Formula & Symmetry & Case & Theory & Magnetic moment [μB per atom] \\
\hline
Ti2Os & P-3m1 & - & DFT-HSE06 & 0.4 \\
half-Heusler MnCoTe & - & uniaxial strain ∥ [111]: +1.5% & DFT-HSE06 & 1.3 \\